## Ga0.9375Al0.0625Sb/In0.1875Al0.25Ga0.5625Sb heterostructure, pseudomorphic on In0.375Al0.625Sb(001)
HSE06 + SOC results
conduction band lineup (In0.1875Al0.25Ga0.5625Sb measured from Ga0.9375Al0.0625Sb): 0.189 eV
valence band lineup (Ga0.9375Al0.0625Sb measured from In0.1875Al0.25Ga0.5625Sb): 0.147 eV
calculated Eg(Al0.0625Ga0.9375Sb): 0.216 eV
calculated Eg(In0.1875Al0.25Ga0.5625Sb): 0.553 eV

## P-6m2 InSe(0001) on Pm-3m BaSnO3(100)
r2SCAN+rVV10 with HSE06 band edges results
valence band lineup (InSe measured from BaSnO3): 0.873 eV
conduction band lineup (InSe measured from BaSnO3): -0.611 eV